First-principles data

Formula; Symmetry; Case; Theory; Remark; Cell volume per atom [A^3/atom]
FeCu3Co4Mn4Ni4; I4mm; at 2.5 GPa; DFT-PBE; -; 11.4
Al2Zr2O7; C2/m; -; rigid-ion Morse (force field); doubtful: it relaxed to a cell whose proportions differ from the given one's by over 8%; 11.8
PtPdNi2Ge4; Pm; -0.75% uniaxial strain along [010]; PET-OMat-S (machine-learned potential); -; 15.2
LaRu2Zn; P63/mmc; -; MACE-MPA-0 (machine-learned potential); -; 18.5